[PBEsol] (110) zinc-blende SiGe surface in F-43m, d_slab = 9.8 Å, hydrogen termination: γ (relative to bulk and molecular H2) = 0.266 J/m^2
[revPBE] (111) Si surface, d_slab = 15.7 Å, hydrogen termination (remark: doubtful: it includes the strain energy of another functional's geometry): γ (relative to bulk and molecular H2) = 0.124 J/m^2
[PET-MAD-S 1.6 (machine-learned potential)] (001) Ge surface, d_slab = 10.0 Å, hydrogen termination: γ (relative to bulk and molecular H2) = 0.722 J/m^2
[PBE] (10-10) 2H-SiC surface in P63mc, d_slab = 5.3 Å, hydrogen termination (remark: doubtful: it includes the strain energy of another functional's geometry): γ (relative to bulk and molecular H2) = -0.069 J/m^2